DFT results

| Formula | Space group | Case | Functional | Remark | Result |
|---|---|---|---|---|---|
| h-boron nitride | P63/mmc, #194 | complex of beryllium substituting for boron and beryllium substituting for boron, at the measured lattice, charge 0, spin 1, about C1 symmetry, nucleus: N with 1 B at 1.42 Å and 2 Be at 1.59 to 1.60 Å, with the most spin | r²SCAN on HSE06 geometries | - | ¹⁴N NQCC 5.36 MHz; Voronoi spin population of the atom 0.684 electrons |
| wurtzite AlN | P63mc | Ca on Al's site next to Zn on Al's site, charge 0, spin 1, about C1 symmetry, nucleus: N with 2 Al at 1.86 Å, 1 Zn at 2.04 Å and 1 Ca at 2.20 Å, 3.8 Å from the atom with the most spin | r²SCAN on HSE06 geometries | - | ¹⁴N NQCC 4.84 MHz; Voronoi spin population of the atom 0.659 electrons |
| wurtzite gallium mononitride | - | complex of iron substituting for gallium and phosphorus substituting for nitrogen, charge +1, spin 2, about C3v symmetry, nucleus: N with 1 Fe at 1.91 Å and 3 Ga at 1.96 to 1.98 Å, 1.91 Å from the atom with the most spin, mean of 3 alike | r²SCAN on HSE06 geometries | may be spin-contaminated | ¹⁴N NQCC 0.61 MHz; Voronoi spin population of the atom 0.153 electrons |
| alpha-quartz SiO2 | P3221 | N on O's site next to interstitial Na, charge +1, spin 1/2, about C1 symmetry, nucleus: N with 2 Si at 1.72 to 1.73 Å and 1 Na at 2.43 Å, part of the defect and with the most spin | r²SCAN on HSE06 geometries | - | ¹⁴N NQCC 5.57 MHz; Voronoi spin population of the atom 0.863 electrons |
| disilicon dinitride oxide | Cmc21, #36 | complex of phosphorus substituting for silicon and phosphorus substituting for silicon, charge +1, spin 1/2, about C1 symmetry, nucleus: N with 1 P at 1.66 Å and 2 Si at 1.74 to 1.75 Å, 1.66 Å from the atom with the most spin | r²SCAN on HSE06 geometries | this charge is never the stable one | ¹⁴N NQCC -2.70 MHz; Voronoi spin population of the atom 0.111 electrons |
| β-trisilicon tetranitride | P63/m, #176 | complex of magnesium substituting for silicon and phosphorus substituting for silicon, charge 0, spin 1/2, about C1 symmetry, nucleus: N with 1 P at 1.69 Å and 2 Si at 1.78 Å, 2.9 Å from the atom with the most spin | r²SCAN on HSE06 geometries | - | ¹⁴N NQCC -2.63 MHz; Voronoi spin population of the atom 0.045 electrons |
| rock-salt magnesium monoxide | - | complex of nitrogen substituting for oxygen and hydrogen in an interstitial position, charge +1, spin 1/2, about Cs symmetry, nucleus: N with 1 H at 1.02 Å and 6 Mg at 2.17 to 2.30 Å, part of the defect and with the most spin | r²SCAN on HSE06 geometries | - | ¹⁴N NQCC -5.21 MHz; Voronoi spin population of the atom 0.621 electrons |
| monoclinic zirconium(IV) oxide | - | complex of nitrogen substituting for oxygen and nitrogen substituting for oxygen, charge +1, spin 1/2, on the O site with 3 Zr at a mean 2.09 Å and the O site with 3 Zr at a mean 2.09 Å, about C1 symmetry, nucleus: N with 1 N at 1.35 Å and 3 Zr at 2.21 to 2.22 Å, part of the defect, 1.35 Å from the atom with the most spin | HSE06 | the sign means little, as η is near 1 | ¹⁴N NQCC 3.14 MHz; asymmetry of the EFG tensor 0.98 |
| monoclinic HfO2 | P21/c | N on O's site next to Ta on Hf's site, charge -1, spin 1/2, on the O site with 4 Hf at a mean 2.20 Å, about C1 symmetry, nucleus: N with 3 Hf at 2.11 to 2.16 Å and 1 Ta at 2.12 Å, part of the defect, 2.12 Å from the atom with the most spin | r²SCAN on HSE06 geometries | - | ¹⁴N NQCC -0.74 MHz; Voronoi spin population of the atom 0.026 electrons |